Computed values

[r²SCAN+rVV10] (SF6)(F2) (C2/c, #15), (11-1)-oriented surface: surface energy = 0.1 J/m2
[r2SCAN meta-GGA] (100) CaHf7O15 surface (P1, #1): surface energy = 1.1 J/m2
[r2SCAN meta-GGA] (201) Nb6PdAu surface (Pm-3, #200): surface energy = 2.4 J/m2
[r²SCAN+rVV10] (20-1) Na5Mg10In4GaTe20 surface (P21, #4): surface energy = 0.4 J/m2
[r2SCAN meta-GGA] (001) SrLa3Cr2Ru2O12 surface (P1, #1): surface energy = 1.4 J/m2
[r2SCAN meta-GGA] ReIrSi2 (P21), (010) surface: surface energy = 2.0 J/m2
[r2SCAN meta-GGA] CaGa2O4 (calcium gallate) (Fd-3m, #227), (100)-oriented surface, another cut (remark: may be polar): surface energy = 1.4 J/m2
[r²SCAN+rVV10] (010) KBaCuTeO6 surface (Imm2, #44): surface energy = 0.6 J/m2